Simulation summary

We ran HSE06 (partly with r²SCAN force constants) + T-matrix on V on C's site in 3C-SiC (F-43m) (charge +3, V relaxed off the site, like an interstitial beside a vacancy) (remark: not checked against measurements; the defect's scattering is probably a little low; a weak resonance can come from the cell's size) and found that its resonant frequency of phonon–defect scattering is 4.3 THz.
When Sb on B's site in BN (F-43m) (charge +1, 1 unpaired electron) is calculated with PBEsol (partly with r²SCAN force constants) + T-matrix (remark: not checked against measurements; the defect's scattering is probably a little low; a weak resonance can come from the cell's size; leaves out scattering by the defect's spin or reorientation; from a small supercell, whose images affect the defect strongly), the resonant frequency of phonon–defect scattering is 3.6 THz.
When a substitutional ruthenium dopant (Ru(C)) in C (carbon) (No. 227) (uncharged) is calculated with PBEsol (partly with r²SCAN force constants) + T-matrix (remark: not checked against measurements; from a small supercell, whose images affect the defect strongly), the resonant frequency of phonon–defect scattering is 6.1 THz.
When a substitutional lead dopant (Pb(Si)) in diamond cubic silicon (uncharged) is calculated with HSE06 (partly with r²SCAN force constants) + T-matrix (remark: not checked against measurements), the resonant frequency of phonon–defect scattering is 2.0 THz.
When C on Al's site in zinc-blende AlAs (F-43m) (charge +1) is calculated with PBEsol (partly with r²SCAN force constants) + T-matrix (remark: not checked against measurements; the defect's scattering is probably a little low; a weak resonance can come from the cell's size), the resonant frequency of phonon–defect scattering is 4.1 THz.
When selenium on the nitrogen site (Se(N)) in hexagonal gallium nitride (net charge +1 e) is calculated with r²SCAN + T-matrix (remark: not checked against measurements; the defect's scattering is probably a little low; a weak resonance can come from the cell's size), the resonant frequency of phonon–defect scattering is 3.3 THz.
When arsenic on the magnesium site (As(Mg)) in rock-salt magnesium oxide (net charge +1 e) is calculated with r²SCAN + T-matrix (remark: not checked against measurements; the defect's scattering is probably a little low; a weak resonance can come from the cell's size), the resonant frequency of phonon–defect scattering is 4.3 THz.
When a substitutional bismuth dopant (Bi(Ge)) in diamond-cubic germanium (net charge +1 e) is calculated with PBEsol (partly with r²SCAN force constants) + T-matrix (remark: not checked against measurements; the host's gap nearly or wholly closes in this functional), the resonant frequency of phonon–defect scattering is 1.5 THz.
We ran HSE06 (partly with r²SCAN force constants) + T-matrix on cobalt on the boron site (Co(B)) in zinc-blende boron phosphide (No. 216) (q = +1, spin S = 1/2) (remark: not checked against measurements; leaves out scattering by the defect's spin or reorientation; rough, as its spin state depends on the k-points) and found that its resonant frequency of phonon–defect scattering is 3.1 THz.
We ran r²SCAN + T-matrix on As on Al's site in wurtzite AlN (P63mc) (charge -2, As relaxed off the site) (remark: not checked against measurements; the defect's scattering is probably a little low; a weak resonance can come from the cell's size) and found that its resonant frequency of phonon–defect scattering is 2.9 THz.